Simulation summary

[revPBE] gamma-CuBr (F-43m): G_iso = 12.0 GPa, tensile modulus (isotropic) = 32.4 GPa, isotropic Poisson's ratio = 0.350, elastic stiffness constant C11 = 44.9 GPa, elastic stiffness constant C12 = 31.5 GPa, elastic stiffness constant C13 = 31.5 GPa [expt.: C11 = 43.5 GPa, C12 = 34.9 GPa]